First-principles data

r2SCAN meta-GGA predicts that neutral V_Nd in NdScSi in I4/mmm, No. 139 (Nd-rich) (remark: ends as Sc on Nd's site beside a vacancy of Sc) has a net magnetic moment change without the 4f contribution of -2.6 μ_B.